Calculated properties

Task: estimate the transition-state theory on HSE06-D3(BJ)//r2SCAN+rVV10 with a ωB97M-V cluster correction result for the reaction N-SiH2(NEt2)* + N2H4 → N-SiH2(NHNH2)* + HNEt2 (co-reactant's ligand exchange; following N-H* + SiH2(NEt2)2 → N-SiH2(NEt2)* + HNEt2; the grafted Si is bonded to one NH of the surface) on β-Si$_{3}$N$_{4}$(0001) with NH$_{2}$ at 6.0 × 10¹⁴ cm⁻² and NH at 6.0 × 10¹⁴ cm⁻² (slab area 1.50 nm² per cell) (remark: r2SCAN+rVV10 missed its lab check on barriers).
Answer: log_10 k(300 °C) for barrier crossing by the adsorbed reactant (k in s⁻¹) -1.0 and log_10 k(400 °C) for barrier crossing by the adsorbed reactant (k in s⁻¹) 0.9

Task: estimate the transition-state theory on r2SCAN+rVV10 result for the reaction O-V(C5H5)* + H2O → O-V(OH)* + CpH (co-reactant's ligand exchange; following O-H* + VCp2 → O-V(C5H5)* + CpH; the grafted V is bonded to one O and one OH of the surface) on OH-terminated α-cristobalite SiO$_{2}$(101), 4.9 single SiOH/nm² (periodic surface cell, 1.63 nm²) (remark: this method missed its lab check on barriers; a lower path may exist; the products lie above the transition state).
Answer: base-10 logarithm of the rate constant (s⁻¹) at 400 °C, with the adsorbed state as the initial state 4.5